Calculated properties

DFT-r2SCAN predicts that Co₃H (No. 194) has an incompressibility of 222 GPa.
DFT-HSE06 predicts that GeO₆Si₂ (No. 15) has a net magnetic moment μ of 0.0 μB per atom.
DFT-r2SCAN predicts that the (100) Ba₆Ga₄O₁₅Y₂ surface (No. 13) (remark: perhaps lowered by a distortion) has a surface energy of 1.0 J m⁻².
DFT-r2SCAN predicts that CaGa₂Ir₂ (No. 129) has a net magnetic moment μ of 0.0 μB per atom.